DFT results

When the neutral As self-interstitial (As_i) in In7As5Sb2 [Immm, no. 71] (supercell size: 28 atoms, reference: pure elements) is calculated with DFT (r2SCAN), the formation enthalpy is 0.54 eV. We ran DFT (PBEsol) on a neutral La vacancy (site 1 of 5) in MgLa12In3 [P4/mmm] (32-atom cell, from the pure elements) and found that its formation enthalpy is 1.10 eV. We ran DFT (PBEsol) on a neutral Ge-on-Hf antisite in Hf2NbGe [P4/mmm] (32-atom cell, from the pure elements) and found that its formation enthalpy is 0.81 eV. We ran r2SCAN+rVV10 on the neutral N vacancy (V_N) (next to 1 In, 2 Sc and 3 Y) in Y3Sc3In2N8 [P2/m, no. 10] (supercell size: 32 atoms, reference: pure elements) and found that its formation enthalpy is 3.75 eV. When the neutral S vacancy (V_S) in CoSO4 [Pnma, no. 62] (supercell size: 48 atoms, reference: pure elements) is calculated with DFT (r2SCAN) (remark: not the ground state), the formation enthalpy is 8.44 eV. We ran PET-OMat-S (machine-learned potential) on neutral antisite Rh on the vanadium sublattice (Rh_V) in V2Rh9Al [P4/mmm, no. 123] (supercell size: 48 atoms, reference: pure elements) and found that its formation enthalpy is 1.81 eV. When the neutral In vacancy (V_In) in InAl3P3As [Cm, no. 8] (supercell size: 48 atoms, reference: pure elements) is calculated with PET-OMat-S (machine-learned potential), the formation enthalpy is 4.18 eV. We ran BEEF-vdW on neutral antisite Al on the Fe sublattice (Al_Fe) (next to 1 Al, 9 Fe and 4 Ga) in Fe6Ga2Al [C2/m, no. 12] (supercell size: 27 atoms, reference: pure elements) (remark: doubtful: it includes the strain energy of another functional's geometry) and found that its formation enthalpy is 0.01 eV.